Calculated properties

| formula | space group | functional | mean electron mass [m_e] |
|---|---|---|---|
| Mg2S4SeTeZn4 | #8 | PBEsol | 0.16 |
| Li2O4PbRb2 | #12 | PBEsol | 0.41 |